Q: What does r²SCAN give for Mg3Zn3Mn2Mo7ON14 (P3m1, #156)?
A: The net spin moment is 0.0 μB/atom.

Q: What does r²SCAN give for Sr3Ca2Ge (P4132, #213) (remark: the magnetic order is undecided)?
A: The net spin moment is 0.2 μB/atom.

Task: estimate the r2SCAN+rVV10 result for rock-salt lead telluride (Fm-3m, #225).
Answer: net spin moment 0.0 μB/atom

Task: estimate the rev-vdW-DF2 result for TiNbS (P4/nmm, #129).
Answer: net spin moment 0.0 μB/atom

Task: estimate the r²SCAN result for ScFePt2 (P4/mmm, #123).
Answer: net spin moment 0.0 μB/atom

Task: estimate the r²SCAN result for OsAl2 (P6222, #180).
Answer: net spin moment 0.0 μB/atom

Task: estimate the r²SCAN result for HoCr6Ge4 (C2, #5) (remark: 4f moments left out; the magnetic order is undecided).
Answer: net spin moment 0.0 μB/atom

Q: What does r2SCAN+D4 give for CdSb2Se2S2 (Pnma, #62)?
A: The net spin moment is 0.0 μB/atom.

Task: estimate the r2SCAN+rVV10 result for Ta3Te4 (P63/m, #176).
Answer: net spin moment 0.0 μB/atom

Task: estimate the r²SCAN result for Zn2SbAs (Pca21).
Answer: net spin moment 0.0 μB/atom

Q: What does r²SCAN give for CuAlOSe (P4/nmm, #129)?
A: The net spin moment is 0.0 μB/atom.

Q: What does r²SCAN give for CdSc2O4 (Pnma)?
A: The net spin moment is 0.0 μB/atom.

Task: estimate the r2SCAN+rVV10 result for zinc-blende InSb (F-43m).
Answer: net spin moment 0.0 μB/atom

Task: estimate the r2SCAN+rVV10 result for yttrium tritelluride (I41/amd, #141).
Answer: net spin moment 0.0 μB/atom

Q: What does r2SCAN+U give for NiGeO3 (Pbca)?
A: The net spin moment is 0.0 μB/atom.

Task: estimate the r²SCAN result for Pb7Mn2Si6O21 (P-1, #2).
Answer: net spin moment 0.0 μB/atom